Simulation summary

With ωB97X-V, we obtain for the reactant complex of the gas-phase ligand exchange Mo(N(CH3)2)4 + SiH2I2 → Mo(N(CH3)2)3I + SiH2IN(CH3)2 (S = 0) a d(Mo–Si) of the additional bond between the reactants of 2.93 angstrom, a MBO of the extra Mo–Si bond between the two reactants of 0.17, a d(Mo–H) of the additional bond between the reactants of 1.93 angstrom, a MBO of the extra Mo–H bond between the two reactants of 0.31 and a net Hirshfeld charge on the first reactant moiety of 0.30 e.